DFT results

formula; space group; theory; result
Cs2GdTe4Y; P-3m1; r²SCAN+rVV10; "mean Cs Bader volume 39.6 Å3; mean Gd Bader volume 19.1 Å3; mean Y Bader volume 16.8 Å3; mean Te Bader volume 49.2 Å3"
C10H13Cl2N3O4; P-1; r²SCAN+rVV10; "mean C Bader volume 8.4 Å3; mean H Bader volume 3.8 Å3; mean O Bader volume 17.4 Å3; mean N Bader volume 14.2 Å3; mean Cl Bader volume 29.3 Å3"
LaMgFe2Al7; Pbam; r²SCAN; "mean La Bader volume 22.8 Å3; mean Mg Bader volume 6.4 Å3; mean Fe Bader volume 30.2 Å3; mean Al Bader volume 14.3 Å3"
La11Ni4Si6; C2/m; r²SCAN; "mean La Bader volume 25.5 Å3; mean Ni Bader volume 18.5 Å3; mean Si Bader volume 31.9 Å3"
Co4Mn3Sb; I4/mmm; r²SCAN; "mean Mn Bader volume 10.8 Å3; mean Co Bader volume 12.5 Å3; mean Sb Bader volume 16.9 Å3"
AgInSe2; Pna21; r²SCAN+rVV10; "mean Ag Bader volume 23.9 Å3; mean In Bader volume 21.1 Å3; mean Se Bader volume 32.7 Å3"
α-CdO4S; -; r²SCAN; "mean Cd Bader volume 14.4 Å3; mean S Bader volume 3.4 Å3; mean O Bader volume 13.9 Å3"
AlAu2Pd; P4/mmm; r²SCAN; "mean Au Bader volume 19.5 Å3; mean Pd Bader volume 16.7 Å3; mean Al Bader volume 7.9 Å3"
In3ScZr2; Cmmm; r²SCAN; "mean Sc Bader volume 13.5 Å3; mean Zr Bader volume 18.8 Å3; mean In Bader volume 27.1 Å3"
Y3Cu2Si4; C2/m; r²SCAN; "mean Y Bader volume 15.5 Å3; mean Cu Bader volume 17.6 Å3; mean Si Bader volume 21.6 Å3"
Sr2Cu2CoO2Se2; I4/mmm; r²SCAN; "mean Sr Bader volume 16.6 Å3; mean Cu Bader volume 13.7 Å3; mean Co Bader volume 10.6 Å3; mean O Bader volume 12.9 Å3; mean Se Bader volume 26.2 Å3"
IrAu3Zn6; P21/m; r²SCAN; "mean Ir Bader volume 19.7 Å3; mean Au Bader volume 20.0 Å3; mean Zn Bader volume 11.8 Å3"
Au3CuGa4La2; P-4m2; r²SCAN; "mean La Bader volume 22.3 Å3; mean Cu Bader volume 16.8 Å3; mean Au Bader volume 25.5 Å3; mean Ga Bader volume 16.2 Å3"
Co8HfZn3; P3m1; r²SCAN; "mean Hf Bader volume 13.0 Å3; mean Co Bader volume 12.4 Å3; mean Zn Bader volume 12.6 Å3"
GaNbS2; P-6m2; r²SCAN; "mean Ga Bader volume 23.3 Å3; mean Nb Bader volume 12.8 Å3; mean S Bader volume 21.3 Å3"
CaSe8Ti4; R-3m; r²SCAN; "mean Ca Bader volume 14.1 Å3; mean Ti Bader volume 9.9 Å3; mean Se Bader volume 32.6 Å3"